First-principles data

According to DD-r2SCANH, Mg₃TeS₂ [Cmc2₁] has a calculated band gap Eg of 4.54 eV. At the hybrid DFT (HSE06) level, LuScO₄ [Cm] (lattice parameters set to LuYO₄ values) shows a calculated band gap Eg of 5.21 eV.